LaFe2Si (space group R-3m) | PET-OMat-S (machine-learned potential) | bulk modulus K: 92 GPa
Mo3Al8 (space group No. 12), manganese substitutional on molybdenum (MnMo) (12-fold site), site fraction 1/9 | r²SCAN | electronic density of states near the Fermi level (within about 0.4 eV): 0.249 states/eV per atom | DOS spin polarization near EF: -7.10 % | net magnetic moment of the simulation cell (spin only): 2.385 Bohr magnetons | max. atomic spin moment ms: 2.669 Bohr magnetons
MnSnSe4 (space group C2/m) | LDA | magnetization M: 0.43 μB/atom
Nb2Ru3In (space group No. 123) | PBEsol | V/N: 15.7 A^3/atom
Sc2Bi2TeSe (space group No. 99) | HSE12s (remark: doubtful: it includes the strain energy of another functional's geometry) | enthalpy of mixing ΔH_mix from the P4/nmm end members ScBiTe and ScBiSe: 23.33 meV/atom
Ag2Se (space group No. 62), (010) surface plane, t_film = 7.2 Å | HLE16 | ionization potential: 5.99 eV
ordered Hf0.5Zr0.5V2 (space group No. 216), titanium substitutional on hafnium (Ti_Hf), site fraction 1/4 | PET-OMat-S (machine-learned potential) | substitutional energy: 0.20 eV
ordered InAs0.5Sb0.5 (space group No. 122), (110) surface plane, t_film = 8.9 Å | LDA | conduction band minimum below the vacuum level: 4.25 eV
ScHI2 (space group No. 160) | r2SCAN+D3(BJ) | V/N: 23.7 A^3/atom
Ba2Ir3AgSn4 (space group P-4m2), neutral Ba vacancy, 30-atom cell | r²SCAN | average outward breathing displacement of the defect's nearest neighbours: -0.040 Å | max. displacement of host atoms: 0.124 Å
cubic MgO2, arsenic substitutional on magnesium (AsMg), site fraction 1/16 | HSE06 (remark: doubtful: the cell's symmetry or starting geometry may have kept it from a lower structure) | max. atomic spin moment ms: 0.067 Bohr magnetons
2H-CdI2, 2D form, 3-layer-thick film | rev-vdW-DF2 | cleavage energy Ecl: 0.22 J/m²